DFT results

With harmonic transition-state theory on rev-vdW-DF2, we obtain for the reaction Ti(C6H6)(NH2)* → Ti(C6H6)* + NH2* on N/Ti-terminated TiN(100) (remark: this method missed its lab check on barriers) a log10 kf(200 °C) in s⁻¹ of -3.1, a log10 kf(300 °C) in s⁻¹ of -0.3, a log10 kf(400 °C) in s⁻¹ of 1.7 and a log10 of the reverse rate constant in s⁻¹ at 300 °C, per site at unit coverages of 10.9.